First-principles data

| Formula | Symmetry | Theory | Remark | Energy relative to the composition-weighted average of Sn2PtSe6 and Mo2PtSe6 in their C2/m forms [meV/atom] |
|---|---|---|---|---|
| SnMoPtSe6 | Cm | mBEEF | doubtful: it includes the strain energy of another functional's geometry | 148.3 |